compound, symmetry, functional, lattice constant a [Å], lattice constant c [Å], density [g/cm³], mean distance to the nearest neighbour [Å], shortest distance from Bi to its first shell of neighbours [Å], longest distance from Bi to its first shell of neighbours [Å]
InBiS2, R-3m, DFT (r2SCAN), 3.753, 25.35, 6.251, 2.650, 2.770, 2.770